DFT results

| crystal | space group | method | result |
|---|---|---|---|
| cubic intermetallic Ir2CuPt | Fm-3m, No. 225 | MS0 | volume 14 Å³/atom |
| LaSc2LuO6 | P3m1 | mTASK | mean electron effective mass 1.25 m_e |